HSE06 ΔSCF on r2SCAN geometries predicts that the hydrogen-magnesium pair (Hᵢ–Mg_B) in BN in #216 (charge -2, atom: B with 1 H at 1.16 Å and 3 N at 1.52 to 1.58 Å, 1.2 Å from the defect) (remark: such values missed their lab check, which had only other elements) has a core-level B 1s binding-energy shift (relative to the perfect crystal) of -2.51 eV.
HSE06 ΔSCF on r2SCAN geometries predicts that the fluorine-boron pair (F_O–B_Mg) in MgO (charge 0, atom: B with 2 O at 1.46 to 1.47 Å and 3 Mg at 2.30 to 2.35 Å, part of the defect) (remark: such values missed their lab check, which had only other elements) has a core-level B 1s binding-energy shift (relative to B on Mg's site at charge +1) of -3.44 eV.
HSE06 ΔSCF on r2SCAN+rVV10 geometries predicts that a B atom (in BF2; bonded to 2 F, and to Ge of the surface) of reacted BF3 (split into BF2 (on Ge) and F (on Si)) on p(2×2) asymmetric-dimer phase of clean Si₀.₅Ge₀.₅(100) (coverage 0.82 per nm²) (remark: not checked against measurements; one random arrangement of the alloy; other products may be lower; less sure, as electrons probably drifted into a level that the hole pulls down) has a core-level B 1s binding-energy shift (relative to B bonded to 3 F in gaseous BF3) of -5.31 eV.
HSE06 ΔSCF on r2SCAN geometries predicts that B on Ga's site next to interstitial Be in wurtzite GaN in P63mc (charge 0, atom: B with 3 N at 1.44 to 1.52 Å and 1 Be at 2.00 Å, part of the defect) (remark: such values missed their lab check, which had only other elements) has a core-level B 1s binding-energy shift (relative to B on Ga's site at charge 0) of -1.07 eV.
r2SCAN ΔSCF gives the vacancy-boron pair (V_O–B_Be) in wurtzite BeO (charge +1, atom: B with 3 O at 1.53 Å, part of the defect) (remark: such values missed their lab check, which had only other elements) a core-level B 1s binding-energy shift (relative to B on Be's site at charge +1) of -1.95 eV, an initial-state part of the B 1s shift (relative to B on Be's site at charge +1) of -0.71 eV and a final-state (screening) part of the B 1s shift (relative to B on Be's site at charge +1) of -1.24 eV.
r2SCAN ΔSCF predicts that the hydrogen-arsenic pair (Hᵢ–As_B) in cubic BAs in #216 (charge -1, atom: B with 4 As at 2.05 to 2.07 Å, 5.4 Å from the defect) (remark: such values missed their lab check, which had only other elements; one k-point can split like atoms by about 0.3 eV) has a core-level B 1s binding-energy shift (relative to the perfect crystal) of -0.40 eV, an initial-state part of the B 1s shift (relative to the perfect crystal) of -0.35 eV and a final-state (screening) part of the B 1s shift (relative to the perfect crystal) of -0.05 eV.
HSE06 ΔSCF on r2SCAN+rVV10 geometries gives a B atom (in C4H10BO2; bonded to 2 O, and to O of the surface) of the adsorbed product of the step O-H* + B(OEt)3 → O-B(OEt)2* + EtOH on α-cristobalite SiO₂(101) surface with 4.9 single silanol groups per nm² (coverage 0.61 per nm²) (remark: not checked against measurements; the product may have lower forms) a core-level B 1s binding-energy shift (relative to B bonded to 3 O in gaseous B(OEt)3) of 0.68 eV.
RPBE ΔSCF on r2SCAN+rVV10 geometries predicts that a B atom (bonded to 3 H, and to Si and 2 Ni of the surface) of intact adsorbed BH3 on bare NiSi(010), in the setting Pnma, whose b is the shortest axis (coverage 0.89 per nm²) (remark: not checked against measurements; the thin slab distorts; the surface is metastable, as it has a lower form) has a core-level B 1s binding-energy shift (relative to B bonded to 3 H in gaseous BH3, after adding the adsorbate-free surface's work function) of -4.65 eV.